Computed values

Formula; Case; Functional; Remark; Impurity segregation energy at the most favourable site with respect to a substitutional lattice site in bulk WSi2 (negative = exothermic) [eV]
Cl_Si at the (112)[1-10] symmetric tilt grain boundary in C11b WSi2; solute concentration at the boundary of 1 atom/0.82 nm²; DFT (PBEsol); "not checked against measurements; the solute relaxes over 1 Å off that site"; -2.08